Calculated properties

When the (010) face of CoPtSi2 [Pmc21, No. 26] (film thickness 17.7 Å) is calculated with PET-OMat-S (machine-learned potential), the E_surf is 1.96 J/m^2. When the (100) face of matlockite-type SrFBr (film thickness 6.3 Å) is calculated with r²SCAN, the E_surf is 0.58 J/m^2. We ran GGA-PBEsol on the (11-20) face of HgZnSSe [P3m1, No. 156] (film thickness 6.1 Å) and found that its E_surf is 0.28 J/m^2. When the (010) surface of Ta2Nb3N5 [Amm2] (7.4 Å film) is calculated with PET-MAD-S 1.6 (machine-learned potential), the E_surf is 3.46 J/m^2. We ran PET-OMat-S (machine-learned potential) on the (11-20) face of FeCo2 [P-3m1, No. 164] (film thickness 4.9 Å) and found that its E_surf is 2.44 J/m^2. We ran GGA-PBEsol on the (110) face of Hf6Al2CN [C2/m, No. 12] (film thickness 12.7 Å) and found that its E_surf is 2.52 J/m^2. When the (010) surface of NbW2 [Fmmm] (4.6 Å film) is calculated with GGA-PBE, the E_surf is 2.85 J/m^2. When the (110) face of CaGeN2 [I-42d, No. 122] (film thickness 5.7 Å) is calculated with PBE+D3(BJ), the E_surf is 1.66 J/m^2. We ran GGA-PBEsol on the (100) face of V2RuCoGe2 [Pmn21, No. 31] (film thickness 3.8 Å) and found that its E_surf is 1.98 J/m^2. We ran GGA-PBEsol on the (11-20) surface of InGa2As2Sb [P3m1] (4.3 Å film) and found that its E_surf is 0.42 J/m^2. We ran PET-OMat-S (machine-learned potential) on the (010) face of Mg2CdHgTe4 [Cm, No. 8] (film thickness 7.0 Å) and found that its E_surf is 0.24 J/m^2. When the (110) face of NbTaC2 [P4/mmm, No. 123] (film thickness 4.5 Å) is calculated with GGA-PBEsol (remark: doubtful: it includes the strain energy of another functional's geometry), the E_surf is 2.03 J/m^2. We ran GGA-PBEsol on the (001) surface of HfZrO4 [P21] (15.7 Å film) and found that its E_surf is 2.61 J/m^2. When the (11-20) face of InBP2 [P3m1, No. 156] (film thickness 3.6 Å) is calculated with LDA (remark: doubtful: it includes the strain energy of another functional's geometry), the E_surf is 0.28 J/m^2. We ran MEAM (force field) on the (100) surface of CrFe4 [C2/m] (11.4 Å film) and found that its E_surf is 2.43 J/m^2. We ran PET-OMat-S (machine-learned potential) on the (100) surface of MgCuP [Pnma] (12.9 Å film) and found that its E_surf is 0.80 J/m^2.